First-principles data

| formula | space group | system | functional | remark | result |
|---|---|---|---|---|---|
| Cu₂CdTiS₄ | I-42m | ε_biax = -1.5% in the (110) plane | PBEsol | without LO-TO splitting | highest zone-center phonon 420 cm⁻¹ |
| SnSi4C3Ge2 | R3m | - | PBE | - | density of states within about 0.2 eV of the Fermi level 0.147 states/eV per atom |
| HoBi | Fm-3m | - | rev-vdW-DF2+U | - | magnetic moment 1.89 μB per atom |
| TaReSi | Ima2 | - | vdW-DF-cx | - | density of states within about 0.4 eV of the Fermi level 0.490 states/eV per atom |
| ScMg₂Se₃F | P-6m2 | - | PBEsol | - | static dielectric constant 22.3 |
| WMoSe₂Te₂ | P3m1 | +1.5% [11-20] uniaxial strain, lateral dimensions fixed | RPBE | - | hole mass (harmonic mean over directions) 1.073 m_e |
| Pb₃ZrTi₂O₉ | Pmm2 | ε_biax = +0.8% in the (001) plane | PBE | - | strain normal to the (001) plane -2.333 % |
| CdI2-type PtSe₂ | - | ε_biax = +1.2% in the (0001) plane | PBE+D3(BJ) | without LO-TO splitting | highest zone-center phonon 213 cm⁻¹ |